{"compound": "Tl3WO3F3", "space_group": "R-3", "method": "r²SCAN+rVV10", "net magnetic moment [μB per atom]": 0.00}
{"compound": "Ta3BN", "space_group": "Pnma", "method": "r²SCAN", "net magnetic moment [μB per atom]": 0.00}
{"compound": "MnB2O4", "space_group": "I-4", "method": "HSE06", "net magnetic moment [μB per atom]": 0.00}
{"compound": "NiHfN", "space_group": "P4/nmm", "method": "PBE", "net magnetic moment [μB per atom]": 0.00}
{"compound": "K3Ac2Te4I", "space_group": "Cm", "method": "r²SCAN+rVV10", "net magnetic moment [μB per atom]": 0.00}
{"compound": "YNiZn", "space_group": "P63/mmc", "method": "r²SCAN", "net magnetic moment [μB per atom]": 0.00}
{"compound": "Li2MgSiSe4", "space_group": "I-4", "method": "r²SCAN+rVV10", "net magnetic moment [μB per atom]": 0.00}
{"compound": "DyI3", "space_group": "Cmcm", "method": "rev-vdW-DF2", "remark": "4f moments left out", "net magnetic moment [μB per atom]": 0.00}
{"compound": "AgCSO3F3", "space_group": "R3", "method": "r²SCAN", "net magnetic moment [μB per atom]": 0.00}
{"compound": "hexagonal EuCl3", "method": "r²SCAN", "net magnetic moment [μB per atom]": 1.50}
{"compound": "BaTeO3", "space_group": "P21/m", "method": "HSEsol", "net magnetic moment [μB per atom]": 0.00}
{"compound": "CaMn2O5", "space_group": "Cmcm", "method": "r²SCAN+U", "net magnetic moment [μB per atom]": 0.75}